Calculated properties

Q: What does a mean-field microkinetic model on RPBE//rev-vdW-DF2 (worse than guessing on published processes) give for thermal ALD Ru (surface: Ru(0001), pulse order: RuCp2, O2, NH3) (doses: 10 Pa for 2 s then 100 Pa for 10 s then 100 Pa for 10 s, with 5 s purges) (remark: this model missed its lab check; the model has no sink for the precursor's carbon, so any that stays limits growth; etching; that may be false, as this functional puts deposition too far uphill; etching may be this functional's error)?
A: The net per-cycle Ru growth at 400 °C is -1.2 atoms/nm².